DFT results

hexagonal GeMgNi4 [P-6m2, #187] / r²SCAN / volume per atom 11.8 Å³ per atom